Computed values

According to PBEsol on r2SCAN+rVV10 geometries, an unsupported 8-cation-layer (101) slab cleaved from ferroelectric o-Hf0.5Zr0.5O2 (Pca21) ([001] polar axis, Hf and Zr on alternating atomic planes, HF adsorbed on both surfaces at 3 per 37 Å² each) (remark: not checked against measurements; it may have no barrier to the lower form; sensitive to the arrangement of H; only metastable) has a vacuum level difference between the polar faces (positive minus negative) of -2.29 eV.